DFT results

Crystal & Space group & Case & Theory & Remark & Result \\
\hline
Mn3B & Pnma & - & r²SCAN & - & formation energy per atom -0.22 eV per atom \\
Li8LuScTi4Te13 & P3m1 & - & r²SCAN & the magnetic order is undecided & net magnetic moment μ 0.15 μB/atom \\
B$_{2}$AsP & I-42d & - & r²SCAN+rVV10 & - & shear modulus μ 155 GPa; modulus of elasticity in tension 351 GPa \\
MgCoB$_{2}$O$_{5}$ & P-1 & - & r²SCAN+U & - & calculated bandgap energy 3.68 eV \\
LaTi$_{4}$Pd$_{2}$ & P4/nmm & - & r²SCAN & - & volumetric mass density 6.77 g cm⁻³; E$_{hull}$ (compound itself excluded from the hull) 46 meV atom⁻¹; atomization energy per atom 4.80 eV per atom; electronic density of states at the Fermi level N(E$_{F}$) 0.92 per eV per atom \\
wolframite-type scandium orthotantalate & - & - & r²SCAN & - & volumetric mass density 6.89 g cm⁻³; atomization energy per atom 7.37 eV per atom \\
TiRu3O8 & Immm & (010) surface & r²SCAN & - & workfunction 5.96 eV \\
Zr3Fe2CoSn3 & P-62m & - & r²SCAN & - & shear modulus μ 68 GPa; modulus of elasticity in tension 173 GPa \\